DFT results

r2SCAN-D4//ωB97X-D3(BJ) gives O⁺ fragment ion production via e⁻ + GeO(OH)2 → Ge(OH)2 + O⁺ + 2e⁻ in the gas phase (remark: not checked against measurements) a thermochemical threshold Eth(0 K) of 17.28 eV. CCSD(T)//ωB97X-D3(BJ) gives the gas-phase DI channel e⁻ + BClI2 → 2e⁻ + BClI⁺ + I (remark: not checked against measurements) a thermochemical threshold Eth(0 K) of 10.32 eV. ωB97M-V//ωB97X-D3(BJ) predicts that the gas-phase dissociative ionization e⁻ + Zr(CH2SiMe3)Cl3 → ZrCl3⁺ + CH2SiMe3 + 2 e⁻ (remark: not checked against measurements) has a thermochemical threshold Eth(0 K) of 11.05 eV. ωB97M-V//ωB97X-D3(BJ) predicts that TiH3⁻ formation by electron attachment to gas-phase TiH3Cl with loss of a neutral chlorine atom (remark: not checked against measurements) has a thermochemical threshold Eth(0 K) of 3.12 eV.